Computed values

## interstitial O at the asymmetric 48.9° grain boundary (1 -4 0)/(-10 -2 7) (Σ51) in bcc Mo, site ranked 3 of 121 from the most stable by a learned potential, 0.81 solute atoms per nm²
RPBE results
remark: not checked against measurements; the solute changed the boundary's structure
ΔE_seg (reference: solute at its most stable site in bulk Mo, negative = favourable): -2.63 eV